DFT results

B₄EuOs (space group #65) by r2SCAN → theoretical density 10.15 g/cm^3, energy relative to competing phases 56 meV/atom, cohesive energy Ec 6.29 eV atom⁻¹, density of states at the Fermi energy 0.39 per eV per atom
Au₂Bi₄O₉ (space group #114) by r2SCAN+rVV10 → net magnetization 0.0 μB per atom
B₄N₄P₄Se₃ (space group #8) by r2SCAN → calculated E_gap 2.3 eV
Li2BaSnS4 (space group I-42m) by r2SCAN+rVV10 → electron density-of-states effective mass 0.60 m₀, electron effective mass in the lightest direction 0.57 m₀, effective electron mass mn* in the direction of largest mass 0.66 m₀, energy separation to the next conduction band at the CBM 1.69 eV, hole density-of-states effective mass 1.04 m₀, smallest principal effective mass of holes 0.87 m₀